compound	case	theory	remark	¹H Fermi contact hyperfine coupling [MHz]	principal value of A(¹H) with the smallest magnitude [MHz]	¹H hyperfine interaction along the principal axis of second-strongest coupling [MHz]	principal hyperfine parameter A<sub>ii</sub> of ¹H (largest in magnitude) [MHz]
amorphous InGaZnO<sub>4</sub> generated with a cooling rate of 3 K/ps	H atom (neighbours In at 1.77 Å (which has 3 O), Ga at 1.94 Å (4 O); nearest O at 2.30 and 2.65 Å) at an O vacancy with one H 2.5 Å away (charge 0; as H on metal; the missing O was bonded to 3 In; the metals nearest to the vacant site are In at 2.1 Å, In at 2.1 Å, In at 2.2 Å, Zn at 2.9 Å and Ga at 3.5 Å)	HSE06 on r2SCAN geometries	not checked against measurements; a learned potential made the glass; it may ionize in a larger cell; this form is never the stable one in HSE06	101	98.0	100	104